Calculated properties

Calculations on silver mercury aluminum sulfide (AgHg₂AlS₄) (I4̄2m) with r2SCAN yield a formation energy of -0.55 eV/atom.
With r2SCAN, we obtain for VP4 (C2/c) a magnetisation of 0.071 T and a spin polarisation at Fermi level of -14 %.
Calculations on hafnium zirconium nitride (Hf₃ZrN₂) (C2/m) with r2SCAN yield an elastic constant (C44) of 159 GPa, an elastic constant (C55) of 127 GPa, an elastic constant (C66) of 55.9 GPa, an elastic constant (C15) of 7.8 GPa, an elastic constant (C25) of 34.5 GPa and an elastic constant (C35) of -26.2 GPa.
Calculations on H₆K₂O₆Zr (R3̄) with r2SCAN yield a distance to the next valence band of 0.01 eV.
With r2SCAN, we obtain for the Gd-Pd compound GdPd₃ (Pm3̄m) an absorption of a small sphere in water (400 to 700 nm) of 7.5 μm²/μm³ and an absorption of a small sphere in water (700 to 1350 nm) of 6.7 μm²/μm³.
With r2SCAN, we obtain for Sr3CdIrO6 (R-3c) a bulk modulus of 116 GPa.
With r2SCAN, we obtain for the Ca-Sc-Zn compound CaSc₂Zn₃ (P4/mmm) a shear modulus of 39.6 GPa, a Young's modulus of 98.1 GPa, a Poisson ratio of 0.24, a density of 4.48 g/cm³, a hydrostatic bulk modulus of 62.9 GPa and a universal anisotropy index of 0.99.
Calculations on the Y-Ag-Al compound YAg₇Al₅ (Imm2) with r2SCAN yield a calculated band gap of 0.00 eV.
With r²SCAN+rVV10, we obtain for Pd(NH₃)₄Cl₂·4NH₃ (P2₁/c) a formation energy of -0.47 eV/atom.
With r2SCAN, we obtain for Y2RuPt (P4/mmm) a states at the Fermi level of 0.35 per eV per atom.
With r2SCAN, we obtain for the Ni-Ag-In compound NiAgIn₄ (P4/mmm) a shear modulus of 30.9 GPa, a Young's modulus of 81.4 GPa, a Poisson ratio of 0.31, a density of 8.01 g/cm³, a hydrostatic bulk modulus of 73.1 GPa and a universal anisotropy index of 0.08.
With r2SCAN, we obtain for calcium palladium germanide (Ca₂PdGe) (P2₁/m) a states at the Fermi level of 0.25 per eV per atom.